Calculated properties

Compound, Symmetry, System, Theory, Remark, Result
GaVGe₂, R3m, pressure: 3 GPa, PBE+D3(BJ), -, mean density of states in a window of roughly ±0.2 eV centred on EF 0.697 states/eV per atom; mean Fermi velocity ⟨vF⟩ 4.308 10⁵ m/s
Co₃Ni₂Si₁₀, C2/m, uniaxial [001] strain of -1%, DFT (LDA), -, theoretical electronic band gap 0.00 eV
PdCuSnBi, Pmm2, -, DFT-PBE, -, mass density 9.591 g/cc; average nearest-neighbor distance ⟨dNN⟩ 2.727 angstrom; a 4.256 angstrom; b 5.536 angstrom; c 7.314 angstrom; mean distance d_avg of the 8 nearest atoms from the Pd site 2.810 angstrom
MgHfO₃ (magnesium hafnate), P4mm, -, DFT (LDA), -, CBM effective mass 0.39 m_0
CoZr3Ni2Si3, P3m1, -3% biaxial strain in the (0001) plane, optB88-vdW, -, mean density of states in a window of roughly ±0.2 eV centred on EF 0.499 states/eV per atom
FeF₂ (iron difluoride), P4₂/mnm, -, LDA (VWN), -, theoretical electronic band gap 0.00 eV
Sr₂ZrSnO₆, P4/mbm, -, DFT-r2SCAN, doubtful, hole effective mass (harmonic mean over directions) 2.216 m_0
Li2FeV3O10, Pm, -, PBE+U, -, a 4.994 angstrom; b 3.553 angstrom; c 11.81 angstrom; angle between the a and c axes of the conventional cell 93.60 °
KSb₂, C2/m, -, HSE06@PBE, -, theoretical electronic band gap 0.68 eV
PbGeTi₂O₆, I4mm, -, PBE+U, -, mean atomic volume 14.0 A^3/atom
Bi₂SbS₃, P3̄m1, pressure: 1 GPa, DFT (LDA), -, a 4.375 angstrom; c 8.202 angstrom; mass density 7.766 g/cc; average nearest-neighbor distance ⟨dNN⟩ 2.863 angstrom; shortest Sb–X distance (X in the first shell) 2.846 angstrom; maximum first-shell Sb–neighbour separation r_max 2.846 angstrom
CuPt-ordered GaP₀.₅As₀.₅, -, ε_biax = +0.75% in the (112̄0) plane, PET-OMat-S (machine-learned potential), without LO-TO splitting, maximum zone-center phonon frequency (no LO-TO splitting) 331 1/cm